Calculated properties

crystal; space group; case; method; remark; net magnetization [μB per atom]; measured
CrGe; P213; under biaxial strain of +1.5% in the (001) plane, other dimensions fixed; r²SCAN; -; 1.00; -
PdFeOTe; P4/nmm; -1.5% uniaxial deformation along [110]; PBEsol+SOC; -; 0.76; -
YFe2SiGe; I4mm; -; r²SCAN; doubtful: it relaxed to a cell whose proportions differ from the given one's by over 8%; 1.02; -
LiFeO2; C2/m; -; GGA-PBEsol; -; 0.25; -
SmIr2Si2; I4/mmm; -; LDA+U; -; 1.19; -
hexagonal FeTe; -; -; PBEsol+SOC; -; 0.72; -
Ru7Al2; P-3m1; with the lattice vectors of Fe7Al2; GGA-PBEsol; -; 0.11; -
spinel MnV2O4; -; -; r²SCAN+rVV10; not the ground state; 1.29; saturation moment per atom = 0.293 μB (spinel)
LaTiBN; P4/nmm; -; HSE; -; 0.44; -
FePt2Ni2; C2/m; -; r²SCAN+rVV10; -; 0.96; -
Zn3Y2Mn; P4/mmm; -; r²SCAN; -; 0.58; -
Fe7Al2; P-3m1; -; PBEsol+SOC; -; 1.55; -
LiFeF6; R-3; -; r²SCAN; -; 0.38; -
CsOsF6; R-3; -3% uniaxial deformation along [1-100]; PBEsol+SOC; -; 0.35; -
CaCoSn; P4/nmm; -; GGA-PBEsol; -; 0.19; -
WRuCoNi; Pmmm; biaxial ε∥ = +3%, (001) plane; WC; -; 0.15; -
Ni3In; Pm-3m; uniaxial [001] strain of +2.4%, laterally clamped; WC; -; 0.18; -
Eu2Ag2Al; Immm; -; r²SCAN; -; 2.86; -
CrCo2Al; Fm-3m; -1% biaxial strain in the (001) plane; DFT-LDA; -; 0.75; unstrained CrCo2Al (Fm-3m): saturation moment per atom = 0.388 μB
FeIn; P6/mmm; -; GGA-PBEsol; -; 0.94; -
CsCl-type FeAl; -; -; DFT-LDA; -; 0.33; -
MoWOF8; Cm; -; TM; -; 0.18; -
Ni2As2O7; C2/m; at p = 15 GPa; PBEsol+SOC; -; 0.36; -
CaMn2NP; Cmcm; -; r²SCAN; -; 1.07; -